We ran HSE06 on Cs2NaBi (P63/mmc) and found that its ρ_calc is 4.247 g/cm³, its mean NN distance is 3.701 Å, its a-axis lattice constant is 5.911 Å, its unit-cell parameter c is 12.86 Å and its average nearest-neighbor distance at the 11-coordinate Cs site is 4.071 Å. When LaCo2P (Cmmm) (magnetic ordering: ferromagnetic) is calculated with GGA-PBEsol, the enthalpy of formation is -0.69 eV atom⁻¹.